At the GGA-PBE level, a neutral O interstitial in WB in C2/c (32-atom cell) shows an electronic density of states near the Fermi level (within about 0.4 eV) of 0.310 states/eV per atom.

According to GGA-PBEsol, ordered Mg0.25Cd0.5Zn0.25Se in #82 has a K_0 of 54 GPa.

At the DFT-LDA level, the delafossite CoPtO2(11-20) surface (8.4 Å film) shows an electronic density of states near the Fermi level (within about 0.2 eV) of 0.708 states/eV per atom, a spin polarisation of the electronic states near the Fermi level of -23.29 % and a max. atomic spin moment m_s of 1.697 Bohr magnetons.

At the GGA-PBEsol level, a neutral Si monovacancy (next to 2 Pd, 4 Pt and 2 Si) in PdPt3GeSi3 in #6 (32-atom cell) shows an electronic density of states near the Fermi level (within about 0.4 eV) of 0.241 states/eV per atom.

According to GGA-PBE, a sheet of InBi2SbTe6 (remark: doubtful) has an E_vac − E_VBM of 5.32 eV.

According to MACE-MPA-0 (machine-learned potential), the S-Al2CuMg(001) surface (10.7 Å film) has a surface energy γ of 1.17 J/m^2.

At the GFN1-xTB (tight binding) level, InGa2Al3P6 in Cm shows a longitudinal sound velocity v_l (polycrystalline) of 6.056 km/s, a S-wave velocity of the polycrystalline material of 3.330 km/s and a Debye temperature from elastic wave velocities of 392.0 K.

At the MACE-MPA-0 (machine-learned potential) level, a neutral Hf-on-vanadium antisite defect in cubic Laves phase V2Hf (24-atom cell, V-rich) shows an E_form of 0.42 eV.

At the GGA-PBEsol level, the In2SrSbP(11-20) surface in #186 (6.6 Å film) (remark: doubtful: it includes the strain energy of another functional's geometry) shows a surface energy γ of 0.69 J/m^2.

According to RPBE+D3, Bi2TeSSe in #6 has a directionally averaged hole effective mass (harmonic mean) of 0.276 m_e and a mixing enthalpy with respect to P2/m Bi2Te2Se and P2/m Bi2S2Se of 21.62 meV atom⁻¹.

According to SevenNet-0 (machine-learned potential), ordered Ta0.5Nb0.5C in #187 has a C44 of 77.47 GPa, a ν_VRH of 0.318, a longitudinal sound velocity v_l (polycrystalline) of 6.228 km/s, a S-wave velocity of the polycrystalline material of 3.218 km/s and a Debye temperature from elastic wave velocities of 471.8 K.

At the GGA-PBEsol level, In at the Al position (next to 1 Cu and 6 Pt) in Al4CuPt3 in #146 (1 in 16) shows an electronic density of states near the Fermi level (within about 0.4 eV) of 0.215 states/eV per atom.